Benchmark for Y2Te3 (Fddd)

Melting point
- calculated, PET-MAD corrected by r²SCAN, by thermodynamic integration, by a potential corrected by DFT: 1785 K
- measured: 1525 °C, or 1798 K